{"compound": "HfRu₄Pt", "space_group": "F4̄3m, #216", "system": "in the HfCo₄Pt lattice", "method": "LDA", "density of electronic states g(E) within roughly 0.2 eV on either side of the Fermi level [states/eV per atom]": 1.172}
{"compound": "ordered NiS₀.₅Te₀.₅", "space_group": "P4̄m2, #115", "method": "PBEsol", "cell volume per atom [Å³/atom]": 18.0}